First-principles data

Q: What does PBE0-D3(BJ) give for the gas-phase reaction PdMe2(PMe3)2 → PdMe(PMe3)2 + Me?
A: The d_reactant(Pd-C), leaving ligand is 2.091 Å, the total Wiberg-Mayer bond order to the leaving ligand is 0.55, the relaxed force constant of the bond that breaks is 180 N/m, the q_Bader(leaving ligand) in the reactant is -0.30 e and the vertical bond dissociation energy, electronic energy only is 290 kJ mol⁻¹.